Computed values

Formula & Space group & Method & Plasma frequency [eV] & Rms Fermi velocity [×10⁵ m/s] & Resistivity times mean free path [×10⁻¹⁶ Ω m²] & Lowest plasma frequency [eV] & Highest plasma frequency [eV] & Resistivity times mean free path along best axis [×10⁻¹⁶ Ω m²] \\
\hline
tetragonal Pt₁₅AgZn₄ & #123 & r2SCAN meta-GGA & 5.24 & 4.33 & 8.87 & 4.89 & 5.41 & 8.17 \\
tetragonal MnRhO₄ & #109 & r2SCAN+U & 1.17 & 2.09 & 79.7 & 0.92 & 1.28 & 69.1 \\